Computed values

When InMg2O6Sb (R3, rhombohedral) (pair: In Mg) is calculated with a learned potential, the lowest energy to swap two atoms with a machine-learned force field (MLFF-optimized cells, not reoptimized by DFT) is 0.37 eV and the MLIP energy of the most stable alternative ordering relative to the crystal (smallest cells, or any cell if clearly below the crystal, relaxed with the MLIP but not DFT) is 6 meV atom⁻¹.
When Ag2CdSnTe4 (I-4, tetragonal) (pair: Ag Cd) is calculated with a learned potential, the lowest energy to swap two atoms with a machine-learned force field (MLFF-optimized cells, not reoptimized by DFT) is 0.25 eV and the MLIP energy of the most stable alternative ordering relative to the crystal (smallest cells, or any cell if clearly below the crystal, relaxed with the MLIP but not DFT) is 5 meV atom⁻¹.
We ran a learned potential on InS4Sc8 (I4/m, tetragonal) (pair: In S) and found that its lowest energy to swap two atoms with a machine-learned force field (MLFF-optimized cells, not reoptimized by DFT) is 4.46 eV.
We ran a learned potential on MgNi3Si2 (P6_3/mmc, hexagonal) (pair: Mg Si) and found that its lowest energy to swap two atoms with a machine-learned force field (MLFF-optimized cells, not reoptimized by DFT) is 1.74 eV and its MLIP energy of the most stable alternative ordering relative to the crystal (smallest cells, or any cell if clearly below the crystal, relaxed with the MLIP but not DFT) is 115 meV atom⁻¹.